First-principles data

orthorhombic Cs₄Bi₂O₅ [Cmcm, orthorhombic] by r²SCAN+rVV10 -> volume 26.5 Å³ per atom